transition-state theory on ωB97M-V//r2SCAN+rVV10 run on amorphous SiO₂ surface bearing 4.1 OH groups per nm², reaction HCOOH → O2CH* + H* (by O-H scission, opening one of the surface's Si-O bonds), at a gas pressure of 10 Pa, in a 1.45 nm² simulation cell (remark: r2SCAN+rVV10 missed its lab check on sticking probabilities; a lower path may exist; one patch of a glass that a learned potential made; the product can fall back, so it assumes a further step that takes 1 s; the slab has a lower form; with estimated vibrations) finished: log10 of the net rate per site in s⁻¹, ignoring competing reactions (150 °C) = -6.1, log10 of the net rate per site in s⁻¹, ignoring competing reactions (250 °C) = -5.2, log10 of the net rate per site in s⁻¹, ignoring competing reactions (350 °C) = -6.0, log10 of the net rate per site in s⁻¹, ignoring competing reactions (450 °C) = -7.2